First-principles data

[hybrid DFT (HSE06)] Rb2PdSe2 (space group Immm): electronic contribution to the dielectric constant = 5.51, optical refractive index = 2.35, birefringence magnitude = 0.966, reflectance R (hν < Eg) = 0.162, αel = 20.7 Å³ per formula unit